Calculated properties

Crystal  Symmetry  Case  Theory  Long-wavelength refractive index (IPA + SOC)  Static-limit birefringence Δn(0) at the independent-particle level (SOC included)
orthorhombic Y₂Te₃ (yttrium(III) telluride)  Fddd, orthorhombic  gap: HSE06, wavelength: 589, thickness: 500  r2SCAN with spin-orbit coupling, by independent particles and with the shift to HSE06's gap, at long wavelengths  2.86  0.008